DFT results

rev-vdW-DF2 run on XeF2 on the bare copper (111) surface, coverage 1.14 per nm², reacted: split into Xe (unbound) and 2 × F (on Cu), 2 Xe-F bonds opened finished: min. d(F–Cu), adsorbate F to surface Cu = 2.08 Å